Cr on Ge's site in diamond-cubic Ge [Fd-3m] (at the measured lattice, charge -1, spin 3/2, about C3v symmetry, nucleus: Cr with 4 Ge at 2.45 to 2.46 Å, part of the defect and with the most spin) was studied in HSE06 (remark: transition-metal guests' couplings missed their lab check; may be spin-contaminated; sensitive to the k-mesh; the orbital term is left out, and may be large), where its A_iso(⁵³Cr) equals 10.8 MHz and its b(⁵³Cr) (hyperfine convention A∥ = a_iso + 2b) equals -3.70 MHz.
Within PBEsol on HSE06 geometries, Si-site Cr in 3C-SiC [F-43m, cubic] (3C polytype, charge 0, spin 1, about Td symmetry, nucleus: Cr with 4 C at 1.95 Å, part of the defect and with the most spin) (remark: transition-metal guests' couplings missed their lab check; the orbital term is left out, and may be large) is found to have an A_iso(⁵³Cr) of 17.5 MHz and a b(⁵³Cr) (hyperfine convention A∥ = a_iso + 2b) of 0.00 MHz.